Crystal  Space group  Case  Theory  Remark  Net p spin on the atom (in its PAW sphere) [electrons]
beta-Ga2O3  C2/m  Ca on Ga's site next to In on Ga's site, charge 0, spin 1/2, on the Ga site with 6 O at a mean 2.00 Å and the Ga site with 6 O at a mean 2.00 Å, about C1 symmetry, nucleus: O with 3 Ga at 1.84 to 1.97 Å, 2.79 Å from the atom with the most spin  HSE06  -  0.055
monoclinic ZrO2  -  complex formed by substitutional La on the Zr site and substitutional Sc on the Zr site, charge -1, spin 1/2, about C1 symmetry, nucleus: O with 1 Sc at 2.04 Å, 1 Zr at 2.09 Å, 1 O at 2.12 Å and 1 La at 2.37 Å, with the most spin  HSE06  this charge is never the stable one  0.420
corundum (Al2O3)  -  complex formed by substitutional Ga on the Al site and a missing O atom, charge +1, spin 1/2, about C1 symmetry, nucleus: O with 3 Al at 1.84 to 1.97 Å and 1 Ga at 1.90 Å, 1.9 Å from the atom with the most spin  HSE06  this charge is never the stable one  0.025
rutile GeO2  P42/mnm, tetragonal  complex formed by substitutional Si on the Ge site and a missing O atom, charge +1, spin 1/2, about C2v symmetry, nucleus: O with 3 Ge at 1.87 to 1.93 Å, 1.87 Å from the atom with the most spin  HSE06  this charge is never the stable one  0.070
monoclinic HfO2  -  complex formed by substitutional N on the O site and substitutional Ti on the Hf site, charge +2, spin 1/2, on the O site with 3 Hf at a mean 2.08 Å, about C1 symmetry, nucleus: N with 1 O at 1.37 Å, 1 Ti at 2.01 Å and 1 Hf at 2.34 Å, part of the defect and with the most spin  HSE06  -  0.540
wurtzite AlN  P63mc, hexagonal  complex formed by substitutional B on the Al site and substitutional Li on the Al site, charge -1, spin 1/2, about C1 symmetry, nucleus: N with 1 B at 1.60 Å and 2 Al at 1.95 to 1.96 Å, with the most spin  HSE06  -  0.514
hexagonal GaN  -  complex formed by substitutional In on the Ga site and substitutional Li on the Ga site, charge 0, spin 1, about C1 symmetry, nucleus: N with 3 Ga at 1.94 to 1.95 Å and 1 Li at 2.24 Å, 3.55 Å from the atom with the most spin  HSE06  -  0.496
ordered Hf0.5Zr0.5O2  Pc, monoclinic  complex formed by substitutional Al on the Hf site and substitutional Sc on the Hf site, polar orthorhombic phase, Hf and Zr in alternate (001) planes, charge -1, spin 1/2, about C1 symmetry, nucleus: O with 1 Al at 1.91 Å, 1 Zr at 2.33 Å and 1 Sc at 2.58 Å, with the most spin  HSE06  this charge is never the stable one  0.633
wurtzite ZnO  -  complex formed by substitutional Cu on the Zn site and substitutional Li on the Zn site, charge -1, spin 1/2, about Cs symmetry, nucleus: O with 1 Cu at 1.86 Å, 2 Zn at 1.94 Å and 1 Li at 2.03 Å, 1.86 Å from the atom with the most spin  HSE06  -  0.094
MgO  Fm-3m  Al on Mg's site next to N on O's site, charge +1, spin 1/2, about C2v symmetry, nucleus: N with 1 Al at 1.98 Å and 5 Mg at 2.15 to 2.24 Å, part of the defect and with the most spin  HSE06  -  0.504
HfSiO4  I41/amd  Al on Si's site next to N on O's site, charge +1, spin 1/2, about C1 symmetry, nucleus: O with 1 Si at 1.63 Å and 2 Hf at 2.16 to 2.29 Å, 2.65 Å from the atom with the most spin  HSE06  this charge is never the stable one  0.011
h-BN  P63/mmc  O on N's site next to interstitial H, at the measured lattice, charge +1, spin 1/2, about Cs symmetry, nucleus: N with 3 B at 1.46 Å, 1.81 Å from the atom with the most spin  HSE06  -  0.114
tetragonal SrTiO3  I4/mcm, tetragonal  substitutional Ag on the Ti site, charge -1, spin 1, about C1 symmetry, nucleus: O with 1 Ti at 1.88 Å, 1 Ag at 2.08 Å and 4 Sr at 2.59 to 2.92 Å, 2.08 Å from the atom with the most spin, mean of 3 alike  HSE06  some of the distortion may be the host's own  0.153
C-type Y2O3  -  complex formed by substitutional Ge on the Y site and a native O interstitial, charge +2, spin 1/2, on the Y site with 6 O at a mean 2.28 Å, about C1 symmetry, nucleus: O with 4 Y at 2.23 to 2.34 Å, 2.73 Å from the atom with the most spin  HSE06  -  0.055